Simulation summary

LAK on r2SCAN geometries predicts that an O atom (bonded to 2 Ga and 1 Zn at 1.82 to 1.99 Å) in a-InGaZnO$_{4}$ obtained at a quenching rate of 3 K ps⁻¹ (non-defective cell, melt-quench realization 5) (remark: such values missed their lab check; a learned potential made the glass) has a ¹⁷O quadrupole coupling constant (C_Q) of 3.87 MHz.